PET-OMAD-S+D3(BJ) (machine-learned potential) predicts that Li2NbO6Ta in R3 (+4.5% uniaxial strain along [1-100]) has a total energy per atom referenced to zero strain of 11.29 meV/atom and a uniaxial stress (tension positive) of 7.533 GPa.

HSE06@PBE gives HfPtS4 in P2/m (+2% uniaxial strain along [100]) a computed E_gap of 1.33 eV.

PW91 predicts that Pb2ZrTiO6 in Pmm2 has a formation enthalpy of -2.49 eV atom⁻¹.

PBEsol gives V4N in Pm-3m a formation enthalpy of -0.56 eV atom⁻¹.

HSE06@PBE predicts that Se4SnZr in I-4 (+3% biaxial strain in the (001) plane, other dimensions held) has a computed E_gap of 1.92 eV.

r2SCAN gives cubic Rb2SiF6 in Fm-3m (+0.5% uniaxial strain along [001]) a total (electronic + ionic) dielectric constant of 4.7.

PBEsol predicts that PdNiGe2 in Pmn21 (-1% uniaxial strain along [001]) has a maximum distance from Pd to its first-shell neighbors of 2.912 angstrom and a strain averaged over the two transverse directions of 0.344 %.

PET-OMat-S (machine-learned potential) predicts that Ir2MgScY4 in R-3m has a bulk modulus B_0 of 76 GPa.